Computed values

compound, space group, case, functional, remark, result, expt.
Cs2LiSbI4Br2, Pm, -, PET-OMat-S (machine-learned potential), -, highest zone-centre vibration of the computed cell 294.4 cm⁻¹, -
CeHf3O8, Pm-3m, -, PBEsol, -, volume 11 Å³ per atom, -
In2AlGaO6, R3, -, HSE06@PBE, -, calculated band gap 3.7 eV, -
La4Zr2SiO12, R-3, -, r2SCAN, -, mean electron effective mass 2.47 electron masses, -
Sn2Si3C5, R3m, "Ga substituting for Si (site 2 of 3), 1 in 9", PBEsol, -, lattice constant a 3.282 Å; lattice constant c 40.72 Å; change in volume per atom 1.173 %, -
YCd4SbS4, P4/mmm, -, HSE06, -, calculated band gap 0.0 eV, -
wurtzite silver(I) iodide, -, "Se-on-I substitution, 1-in-18 replacement", PBEsol, -, substitution energy 1.2 eV, -
ordered SnS1.5Se0.5, Imm2, "neutral S vacancy (site 2 of 3), supercell size: 24 atoms", PBE, -, mean outward shift of the defect site's first shell of neighbours 0.122 Å; largest shift of a host atom 0.457 Å, -
Hf3Co2Ge3 (001) surface, Cmcm, thickness t = 13.2 Å, PBEsol, -, surface energy 1.9 J/m², -
YScAlN3, P3m1, "(11-20) surface, 9.5 Å film", PBE, doubtful: it includes the strain energy of another functional's geometry, surface energy 1.8 J/m², -
Bi2AlGaO6, R3, -, HSE06, doubtful: it includes the strain energy of another functional's geometry, energy of mixing from BiGaO3 and BiAlO3 in the R3c structure 5.376 meV/atom, -
wurtzite cadmium(II) sulfide (11-20) surface, -, thickness t = 10.3 Å, PBEsol, -, surface energy 0.4 J/m², -
silicon dioxide (SiO2), -, "(100) slab, around 8 angstroms thick, outermost oxygen swapped out for selenium", PBE, -, work function 3.6 eV, -
chromium diboride (CrB2), -, "(11-20) slab, around 7 angstroms thick, outermost chromium swapped out for vanadium", PBEsol, -, net magnetic moment 0.1 μB per atom, -
In8Te2Se3S3, P3m1, -, PBE+D3(BJ), -, lattice constant a 4.050 Å; lattice constant c 33.00 Å, -
InGaAl2O6, R3, -, HSE06@PBE, -, calculated widest gap near the Fermi level 4.825 eV; calculated gap between filled and empty levels 4.825 eV, -
vacancy-ordered double perovskite rubidium hexabromoplatinate, Fm-3m, "neutral Br vacancy, 36-atom supercell, referenced to the pure elements", MACE-MPA-0 (machine-learned potential), -, formation energy 1.4 eV, -
aluminium oxide (Al2O3), R-3, "(11-20)-oriented surface, thickness t = 9.6 Å", r2SCAN, -, ionization potential 7.7 eV, -
ordered Mg0.5Zn0.5O (11-20) surface, R-3m, thickness t = 4.6 Å, PBE, -, work function 4.6 eV, -
yttrium(III) oxide (Y2O3), R-3c, -, r2SCAN, doubtful: it includes the strain energy of another functional's geometry, formation energy -3.9 eV per atom, Y2O3 (Ia-3): formation enthalpy -1905.3 kJ/mol (298 K)
ordered Ga0.25Al0.75As, C2/m, "Se-on-As substitution (next to 3 Al and 3 Ga), biaxial ε∥ = -1.2% on (11-20), 25% Se", LDA, -, density of states within about 0.4 eV of the Fermi level 0.185 states/eV per atom, -
FeCoB2 (010) surface, Pmc21, thickness t = 3.9 Å, PBEsol, -, work function 4.7 eV, -
ordered Ta0.5Nb0.5C, P-3m1, -, WC, -, density of states within about 0.4 eV of the Fermi level 0.338 states/eV per atom, -
SnSb, I-4m2, -, optB88-vdW, -, formation energy 0.0 eV per atom, -